DFT results

[SOGGA] Al2Co2Ti [I4mm, no. 107]: mean density of states in a window of roughly ±0.2 eV centred on E_F = 0.748 states/eV per atom
[MS1] RbK2P [Fm-3m], (110) surface, 14.0 Å film (remark: doubtful: it includes the strain energy of another functional's geometry): γ_surf = 0.29 J/m^2
[HSE06] As2GaIn [P-4m2, no. 115]: formation energy from the elements = -0.39 eV/atom
[WC] Mn2AuC [R-3m], (11-20) surface, 7.2 Å film: work function = 4.08 eV
[vdW-DF2] C5SiTa5Ti [Cm, no. 8], neutral native carbon interstitial (C_i), 36-atom supercell: mean density of states in a window of roughly ±0.4 eV centred on E_F = 0.356 states/eV per atom
[MS-B86bl] BaMgF4 [Cmcm], Cu substituting for Mg, 1 in 4 (remark: doubtful: it includes the strain energy of another functional's geometry): ΔE_sub = 5.86 eV
[HSE06] AuInSn [F-43m, no. 216] (remark: doubtful: it includes the strain energy of another functional's geometry): formation energy from the elements = -0.18 eV/atom
[r2SCAN+rVV10] Ba4FN2 [R-3m, no. 166], carbon dopant on a nitrogen site (C_N), 1 in every 8 substituted: mean density of states in a window of roughly ±0.4 eV centred on E_F = 0.249 states/eV per atom
[r2SCAN] LiN2U [I41/amd, no. 141], oxygen dopant on a nitrogen site (O_N), 1 in every 16 substituted: mean density of states in a window of roughly ±0.4 eV centred on E_F = 0.312 states/eV per atom, spin polarization P close to the Fermi level = 96.73 %, total magnetic moment per cell = 9 μ_B, largest atomic spin magnetic moment = 1.296 μ_B
[MS0] Ga3PAs2 [C2], (100) surface, 5.9 Å film: VBM depth below vacuum = 5.28 eV
[PBEsol] Y2Sc2CSb2 [I4/mmm], (100) surface, 4.4 Å film: work function = 3.20 eV
[BEEF-vdW] CeS2 [P4/nmm], (100) surface, 16.0 Å film (remark: doubtful: it includes the strain energy of another functional's geometry): γ_surf = 0.32 J/m^2
[BLYP] C3NbTi2 [P-3m1, no. 164], neutral hydrogen at an interstitial site (H_i), 24-atom supercell: mean density of states in a window of roughly ±0.4 eV centred on E_F = 0.283 states/eV per atom
[r2SCAN+D3(BJ)] Sc2BiSbTe6 [Cm], sheet, 2 layers (remark: doubtful): electron affinity (EA) = 4.47 eV
[optB86b-vdW] MgAuF5 [P-1], neutral Mg interstitial, 28-atom cell, from the pure elements (remark: doubtful: it includes the strain energy of another functional's geometry): formation enthalpy = -5.34 eV
[r2SCAN] 1T-HfS2, manganese dopant on a hafnium site (Mn_Hf), 1 in every 9 substituted (remark: doubtful: it includes the strain energy of another functional's geometry): ΔE_sub = 3.60 eV